Calculated properties

compound & space group & system & functional & remark & defect formation energy [eV] \\
\hline
MoCu$_2$Se$_4$ & I$\bar{4}$2m & neutral vacancy on the Cu sublattice, 35-atom supercell, referenced to the pure elements & rVV10 & - & 1.1 \\
Al$_2$Ga$_5$P$_5$As$_2$ & Cm & neutral vacancy on the P sublattice (site 1 of 5), 28-atom supercell, referenced to the pure elements & GGA-PBEsol & - & 3.3 \\
SnHf$_3$N$_2$ & P6$_3$/mmc & neutral vacancy on the Sn sublattice, 36-atom supercell, referenced to the pure elements & HSE06 hybrid DFT & doubtful: it includes the strain energy of another functional's geometry & 2.1 \\
CoNi & Pmmn & neutral Co vacancy (next to 4 Co and 8 Ni), 24-atom cell, Ni-rich & GGA-PBEsol & - & 1.8 \\
hcp barium & P6$_3$/mmc & neutral He interstitial, 36-atom supercell, referenced to the pure elements & GGA-PBEsol & - & 0.8 \\
Ti$_2$Hf$_3$Se$_9$Te & P3m1 & neutral vacancy on the Se sublattice (site 1 of 9), 45-atom supercell, referenced to the pure elements & SG4 & doubtful: it includes the strain energy of another functional's geometry & 3.4 \\
Ga$_3$Pd$_4$Y$_2$Ge & P$\bar{4}$m2 & neutral Pd-on-Ga antisite defect (4-fold site), 30-atom supercell, referenced to the pure elements & PET-OMat-S (machine-learned potential) & - & 0.3 \\
AlGaZnSc & Pmmm & neutral Al-on-Ga antisite defect, 32-atom supercell, referenced to the pure elements & PET-OMat-S (machine-learned potential) & - & 0.1 \\
SnGe4Si9 & R3m & neutral H interstitial, 42-atom cell, from the pure elements & TM & doubtful: it includes the strain energy of another functional's geometry & 1.1 \\
Mg2Cd2SeTe3 & Pmm2 & neutral Te vacancy (site 2 of 2), 32-atom cell, from the pure elements & revTPSS & doubtful: it includes the strain energy of another functional's geometry & 2.7 \\
Nb$_2$TiPtS$_8$ & P3m1 & neutral vacancy on the Nb sublattice (site 1 of 2), 36-atom supercell, referenced to the pure elements & r2SCAN+D3(BJ) & - & 5.6 \\
Zn$_2$IrY$_8$ & P$\bar{1}$ & neutral Y-on-Zn antisite defect, 33-atom supercell, referenced to the pure elements & GGA-PBEsol & - & 1.6 \\
SnMnCa$_2$Se$_4$ & P2/m & neutral vacancy on the Mn sublattice, 32-atom supercell, referenced to the pure elements & GGA-PBEsol & - & 0.8 \\
InZn$_3$Ca$_4$ & I4/mmm & neutral vacancy on the Ca sublattice, 32-atom supercell, referenced to the pure elements & r2SCAN meta-GGA & doubtful & 1.6 \\
In$_3$Ag$_7$ & P$\bar{1}$ & neutral vacancy on the Ag sublattice (site 4 of 4), 30-site supercell, μ_In at the In-rich limit & PET-OMAD-S (machine-learned potential) & - & 0.5 \\
In$_3$Se$_4$ & - & neutral vacancy on the In sublattice (6-fold site) in a sheet, 28-site supercell, μ_In at the In-rich limit & GGA-PBEsol & - & 1.0 \\
MnCrIn$_2$O$_6$ & P1 & neutral vacancy on the O sublattice (site 2 of 6), 30-atom supercell, referenced to the pure elements & r2SCAN+rVV10 & - & 4.5 \\
neptunium diarsenide & P4/nmm & neutral As self-interstitial, 24-site supercell, μ_Np at the Np-rich limit & DFT-LDA & doubtful: it includes the strain energy of another functional's geometry & 2.8 \\
PtHf$_3$S$_4$Se$_4$ & Cm & neutral vacancy on the Se sublattice (site 3 of 4), 24-atom supercell, referenced to the pure elements & r2SCAN+rVV10 & doubtful: it includes the strain energy of another functional's geometry & 1.9 \\
In4Ga2As3Sb3 & P3m1 & neutral Sb interstitial, 36-atom cell, from the pure elements & PET-OMat-S+D3(BJ) (machine-learned potential) & - & 1.5 \\
ZnCd$_2$Mg$_2$Te$_5$ & I$\bar{4}$m2 & neutral vacancy on the Zn sublattice, 50-atom supercell, referenced to the pure elements & r2SCAN meta-GGA & - & 3.1 \\
Ga$_5$As$_4$Sb & I$\bar{4}$ & neutral Sb self-interstitial, 40-atom supercell, referenced to the pure elements & r2SCAN meta-GGA & - & 4.3 \\
Mn$_4$VTi$_3$ & P4/mmm & neutral vanadium-on-Ti antisite defect (site 1 of 2), 32-atom supercell, referenced to the pure elements & TM & doubtful: it includes the strain energy of another functional's geometry & -0.1 \\
ZrHfGe$_2$ & R$\bar{3}$m & neutral Zr-on-Hf antisite defect, 28-atom supercell, referenced to the pure elements & vdW-DF3-opt1 & doubtful: it includes the strain energy of another functional's geometry & -0.3 \\